{"compound": "Ta(NtBu)(NEt2)3 adsorbed on bare Mo(110)", "system": "coverage 0.65 per nm², intact", "method": "r2SCAN+rVV10", "maximum change in C–H bond length upon adsorption [Å]": 0.037}
{"compound": "α-quartz SiO2", "space_group": "P3221, #154", "system": "Re_Si, spin magnetic moments of 4 and 3 μB in charge states -1 and -2, respectively, metastable in charge state -1", "method": "DD-r2SCAN + one-dimensional multiphonon theory with HSE06 coupling", "remark": "a lower electronic state was found; one vibration describes it poorly; the repulsion is overstated; such values missed their lab check badly, and real capture can be far faster", "direct NMP electron capture cross section, 300 K, charge state -1 [cm²]": 3e-18}